First-principles data

When the reaction HCl(g) → HCl(surface, split or whole) on initially bare 4H-SiC(11-20), after adsorbing 3.7 HCl per nm² (1.07 nm² cell) is calculated with r2SCAN+rVV10 (remark: this method missed its lab check on metals), the mean reaction energy between zero coverage and this coverage is -3.59 eV and the mean ΔE_rxn from 0.9 nm⁻² up to this coverage is -3.63 eV.

We ran RPBE//r2SCAN+rVV10 on the reaction OH(surface) + HBr(g) → Br(surface) + H2O(g) on hydroxylated tetragonal SrTiO₃(001) surface with SrO termination in reconstructed form, carrying OH that bridge two Sr and lattice OH, after 5.0 OH per nm² were exchanged for Br (1.21 nm² cell) (remark: not checked against measurements; a rebuilt layer, which a real surface needn't reach) and found that its mean reaction energy between zero coverage and this coverage is -0.85 eV and its mean ΔE_rxn from 3.3 nm⁻² up to this coverage is -0.61 eV.